DFT results

| Compound | Symmetry | System | Method | Remark | Result |
|---|---|---|---|---|---|
| Aurivillius-phase Bi₂O₉SrTa₂ | Cmc2₁, #36 | Cd at the Sr position, each chemical potential set to the energy per atom of the pure element | rev-vdW-DF2 with HSE06 band edges | not checked against measurements | formation energy with Fermi level in mid gap 5.03 eV; most stable charge with Fermi level in mid gap 0.00 e |
| antimonselite (Sb₂Se₃) | - | B at an interstitial site, each chemical potential set to the energy per atom of the pure element | HSE06 | a lower state may be missing; not checked against measurements | formation energy with Fermi level in mid gap 0.84 eV; most stable charge with Fermi level in mid gap 1 e; formation energy with Fermi level at valence band top (charge +3) -0.92 eV; formation energy with Fermi level at valence band top (charge +1) 0.12 eV; formation energy with Fermi level at valence band top (charge -1) 2.69 eV |
| InAl3P4 | P-43m | Na on In's site, an ordered alloy, with the pure elements as reservoirs | r²SCAN with HSE06 band edges | not checked against measurements | formation energy with Fermi level in mid gap 2.40 eV; most stable charge with Fermi level in mid gap -2 e |
| hafnon (HfO₄Si) | - | Nb at the Si position, each chemical potential set to the energy per atom of the pure element | HSE06 | a hybrid suits this metal reservoir poorly; not checked against measurements | formation energy with Fermi level in mid gap 2.48 eV; most stable charge with Fermi level in mid gap 1 e; formation energy with Fermi level at valence band top (charge +1) -1.14 eV; formation energy with Fermi level at valence band top (charge 0) 3.67 eV; formation energy with Fermi level at valence band top (charge -1) 9.47 eV; formation energy with Fermi level at valence band top (charge -4) 28.93 eV |